Computed values

| Formula | System | Functional | Remark | Result |
|---|---|---|---|---|
| clean Si(001)-(2×1) with one Ga atom in the nearest equivalent top-layer site not bonded to the reaction site | reaction BH3(g) → BH2* + H* (dissociative adsorption) at the two atoms of one dimer (bare Si and bare Si), 2.36 nm² cell | HSE06-D3(BJ)//r²SCAN+rVV10 | r2SCAN+rVV10 missed its lab check on barriers | activation barrier relative to the adsorbed state 0.08 eV; ΔE‡ measured from the infinitely separated reactants -2.07 eV; reverse reaction barrier 0.02 eV |
| clean Si₀.₂₅Ge₀.₇₅(001) 2x1 | reaction GeH4(g) → GeH3* + H* (dissociative adsorption) at the two atoms of one dimer (bare Si and bare Si), 2.51 nm² cell | r²SCAN+rVV10 | this method missed its lab check on barriers; one random arrangement of the alloy | activation barrier relative to the adsorbed state 0.32 eV; ΔE‡ measured from the infinitely separated reactants -0.06 eV; reverse reaction barrier 2.29 eV |
| hydroxylated m-HfO₂(1̄11) with 2.3 terminal and 2.3 bridging OH groups per nm² | reaction O-H* + WF6 → O-WF5* + HF (first ligand exchange), 1.31 nm² cell | HSE06-D3(BJ)//r²SCAN+rVV10 | r2SCAN+rVV10 missed its lab check on barriers; other bonds change too; the saddle covers only part of the step | activation barrier relative to the adsorbed state 0.90 eV; ΔE‡ measured from the infinitely separated reactants -1.71 eV; barrier for the back reaction of the adsorbed products 0.43 eV |
| hydroxylated α-Al2O3(0001), with 15.3 bridging OH per nm² | reaction O-H* + RuCp2 → O-Ru(C5H5)* + CpH (first ligand exchange), 1.37 nm² cell | HSE06-D3(BJ)//r²SCAN+rVV10 | r2SCAN+rVV10 missed its lab check on barriers; a lower path may exist | activation barrier relative to the adsorbed state 3.77 eV; ΔE‡ measured from the infinitely separated reactants 2.84 eV; barrier for the back reaction of the adsorbed products 0.21 eV |
| Si(100)-(2×1), with one Cl on each dimer atom | etch step (*Si)2(*SiCl)GeCl + HCl(g) → (*Si)(*SiCl)GeCl2 + *SiH (HCl breaking the Ge-Si back bond; Ge in place of the reacting Si atom), 1.18 nm² cell | ωB97M-V//r²SCAN+rVV10 | r2SCAN+rVV10 missed its lab check on barriers; a lower path may exist | activation barrier relative to the adsorbed state 1.90 eV; relative energy of the transition state, with the separated reactants as zero 1.73 eV; E_a,rev 1.36 eV; effective barrier, defined as the largest rise from any state to a later state 1.90 eV |
| amorphous Si3N4 with 4.3 NH2 and 4.3 NH per nm² | reaction CF3COOH → O2CCF3* + H* (opening one of the surface's Si-N bonds), 1.16 nm² cell | r²SCAN+rVV10 | this method missed its lab check on barriers; its edge-sharing tetrahedra may be unusually reactive; one patch of a glass that a learned potential made; the slab has a lower form | activation energy from the adsorbed state 0.00 eV; transition-state level, with the zero of energy at the separated reactants -0.96 eV; max ΔE‡ from a minimum on the path 0.43 eV |
| TiN(111) surface with a full O monolayer at bulk-continuation N sites, one in three O present as O-H | reaction O-H* + RuO4 → O* and (RuO4·H)*, 0.93 nm² cell | rev-vdW-DF2//r²SCAN+rVV10 | r2SCAN+rVV10 missed its lab check on barriers; includes a rearrangement of the surface | activation energy from the adsorbed state 0.09 eV |
| Si₀.₅Ge₀.₅(100)-(2×1) with its dimer atoms each bearing one H | etch step (*Ge)SiH3 + H(g) → *Ge• + SiH4(g) (H• breaking the last Si-Ge back bond, from the Si side; once the site has reacted with 2 H2), at a site where one Si atom starts bonded to H at 1.48, H at 1.48, H at 1.49, Ge at 2.39 Å, 1.22 nm² cell | r²SCAN+rVV10 | this method missed its lab check on barriers; no saddle was found; one random arrangement of the alloy; semilocal DFT tends to lower or remove radicals' barriers | energy barrier from the start of the reaction path 0.00 eV |
| otherwise H-terminated 4H-SiC(0001) with bilayer steps | reaction C3H8(g) → CH(CH3)2* + H* (dissociative adsorption; CH(CH3)2 goes to the Si atom and H to the C atom) at an atom of a step's edge and a top atom bonded to it (bare C and bare Si), 2.62 nm² cell | r²SCAN+rVV10 | this method missed its lab check on barriers | activation barrier relative to the adsorbed state 1.16 eV; ΔE‡ measured from the infinitely separated reactants 0.73 eV; reverse reaction barrier 3.45 eV; energetic span of the reaction path (largest rise from any state to a later one) 1.16 eV |
| bare molybdenum(110) | reaction Mo(PhEt)2 → C16H19Mo* + H* (by C-H scission; Mo(PhEt)2 = bis(ethylbenzene)molybdenum) at a full inhibitor layer of (dimethylamino)trimethylsilane (bound by SiMe3(NMe2) → SiC5H14N* + ½ H2; 2.0 per nm²), less one molecule per cell,, 1.54 nm² cell | r²SCAN+rVV10 | not checked against measurements | activation energy from the adsorbed state 0.13 eV |
| Ru(0001), with a quarter layer of O in hcp hollows (2×2) | reaction aniline → C6H7N* (in which its C bonds to the surface's O), 1.01 nm² cell | rev-vdW-DF2//r²SCAN+rVV10 | r2SCAN+rVV10 missed its lab check on barriers | activation energy from the adsorbed state 1.04 eV; transition-state level, with the zero of energy at the separated reactants -0.51 eV |
| amorphous SiO₂ with an OH coverage of 4.1 nm⁻² | etch step (*O)2SiF2 + HCl(g) + H2O(g) → (*O)SiClF2 + *OH + H2O(g) (HCl breaking the Si-O back bond, with H2O as the proton's relay; once the site has reacted with 1 HF), at a site where one Si atom starts bonded to F at 1.57, F at 1.58, O at 1.59, O at 1.61 Å, 1.45 nm² cell | rev-vdW-DF2//r²SCAN+rVV10 | r2SCAN+rVV10 missed its lab check on barriers; one patch of a glass that a learned potential made; one site of one small amorphous model; the surface is metastable, as it has a lower form | activation barrier relative to the adsorbed state 0.95 eV; relative energy of the transition state, with the separated reactants as zero -0.23 eV; E_TS − E_products(ads) 0.25 eV; overall activation barrier including product desorption (maximum energy increase from any state to a subsequent one) 1.14 eV |
| bare MgO(100) | ligand transfer O* + CCl4 → O-CCl3* + Cl*, which hands Cl to a top Mg atom (originally bonded to 5 O), 1.41 nm² cell | HSE06-D3(BJ)//r²SCAN+rVV10 | not checked against measurements; a lower path may exist; a structure isn't fully relaxed; its electronic state is in doubt; the ligand ends on another atom; the saddle may be that of another motion; this method's largest rise lies between other states | activation barrier relative to the adsorbed state 1.95 eV; relative energy of the transition state, with the separated reactants as zero 1.26 eV; E_a,rev 2.98 eV; effective barrier, defined as the largest rise from any state to a later state 2.06 eV |
| amorphous Ta₂O₅ with 4.7 OH/nm² | reaction [C5H7O2]* + Ru(EtCp)2 → EtCp* + [C5H7O2]Ru(EtCp)* (Ru(EtCp)2 = bis(ethylcyclopentadienyl)ruthenium) at a full inhibitor layer of acetylacetone (enol) (bound by Hacac + OH* → C5H7O2* + H2O; 3.1 per nm²), 1.27 nm² cell | r²SCAN+rVV10 | not checked against measurements; a higher saddle may lie on the way; crowded by its periodic images; from a constrained structure, not a true saddle; one patch of a glass that a learned potential made; the constraint may raise the top; the slab has a lower form | activation energy from the adsorbed state 4.31 eV |
| AlN(0001) surface terminated by NH₂ on three quarters of the top Al and by NH₃ on the remaining quarter | reaction NH2* + butanal → N=C4H8* + H2O, 1.00 nm² cell | rev-vdW-DF2//r²SCAN+rVV10 | r2SCAN+rVV10 missed its lab check on barriers; a higher saddle may lie on the way; a lower path may exist; a lower, reacted state exists; other bonds change too; the polar slab has an unscreened field | activation energy from the adsorbed state 2.01 eV |
| fluorine-doped silicate glass (SiOF) with 7 at% F (Si₃₆F₈O₆₈ supercell) | reaction Si-O + NH3 → Si-NH2 + H-O of one molecule with one Si-O bond, at the bond with the lowest transition state found | PBE0-D3(BJ) on r²SCAN+rVV10 geometries | barely checked against measurements; the glass is a bond-switching model; probably about 0.2 eV too low, to judge by coupled cluster on molecules; includes the molecule's move from another atom, where it may react more easily | activation energy relative to the molecule's lowest-energy state next to the bond 0.81 eV |
| bare Cu(111) | reaction phenol → OPh* + H* (by O-H scission), 0.88 nm² cell | rev-vdW-DF2//r²SCAN+rVV10 | r2SCAN+rVV10 missed its lab check on barriers | activation energy from the adsorbed state 0.88 eV; transition-state level, with the zero of energy at the separated reactants 0.23 eV |
| glassy Al₂SiO₅ | reaction Si-O + HF → Si-F + H-O of one molecule with one Si-O bond, at the bond with the lowest transition state found | r²SCAN+rVV10 | barely checked against measurements; a learned potential made the glass; probably about 0.2 eV too low, to judge by coupled cluster on molecules; the search is unsure in glasses with a metal; the molecule may have easier ways to react; the attacked bond doesn't fully break | activation energy relative to the molecule's lowest-energy state next to the bond 0.10 eV |
| H-covered Ge(111) | reaction H* + H* → H2(g) (recombinative desorption) at two neighbouring top atoms (Ge-H and Ge-H), 1.25 nm² cell | rev-vdW-DF2//r²SCAN+rVV10 | r2SCAN+rVV10 missed its lab check on barriers | activation energy 1.44 eV; barrier for the back reaction of the adsorbed products 0.06 eV |
| fluorinated wurtzite ZnO(10-10), with 11.9 F per nm² | ligand transfer F* + Sn(acac)2 → acac* + SnF(acac), which hands acac to a top Zn atom (originally bonded to 4 F and 1 O), 1.34 nm² cell | RPBE//r²SCAN+rVV10 | r2SCAN+rVV10 missed its lab check on barriers; a higher saddle may lie on the way; a lower path may exist; the barrier may be largely the molecule's release from another site; the saddle may be that of another motion; the surface is metastable, as it has a lower form; this method's largest rise lies between other states | activation barrier relative to the adsorbed state 0.51 eV; relative energy of the transition state, with the separated reactants as zero 0.62 eV; E_TS − E_products(ads) -0.33 eV |
| H-covered Si₀.₇₅Ge₀.₂₅(001) 2×1 surface, epitaxially strained by −1.0% to match Si | reaction SiH2(g) + H* → SiH3* (insertion in a surface bond) at a surface Si atom, 2.36 nm² cell | r²SCAN+rVV10 | not checked against measurements; no saddle was found; one random arrangement of the alloy | energy barrier measured from the start of the path 0.00 eV |
| amorphous Si₄₄O₆₆ cell representing SiOₓ at x = 1.5 | reaction Si-Si + H2O → Si-OH + H-Si of one molecule with one Si-Si bond, at the bond with the lowest transition state found | r²SCAN+rVV10 | barely checked against measurements; the glass is a bond-switching model; probably about 0.2 eV too low, to judge by coupled cluster on molecules | activation energy relative to the molecule's lowest-energy state next to the bond 1.35 eV |
| hydroxylated anatase TiO2(001), with 4.7 terminal OH per nm² | reaction (O)2TiCl2* + H2O → (O)2TiCl(OH)* + HCl (co-reactant's ligand exchange; following O-H* + TiCl4 → O-TiCl3* + HCl and then O-H* + O-TiCl3* → (O)2TiCl2* + HCl; the grafted Ti is bonded to two O of the surface), 1.28 nm² cell | RPBE//r²SCAN+rVV10 | r2SCAN+rVV10 missed its lab check on barriers | activation barrier relative to the adsorbed state 0.41 eV; ΔE‡ measured from the infinitely separated reactants 0.23 eV; barrier for the back reaction of the adsorbed products 0.18 eV; effective energy barrier including the desorption step (largest climb from any state to any later state) 0.41 eV |
| clean (110) surface of GaSb | reaction Si (adatom) + Ga (top layer) → Si (top layer) + Ga (adatom) (an adatom's exchange into the top layer), 1.58 nm² cell | rev-vdW-DF2//r²SCAN+rVV10 | not checked against measurements | transition-state energy relative to an intermediate 0.69 eV; reverse reaction barrier 1.32 eV |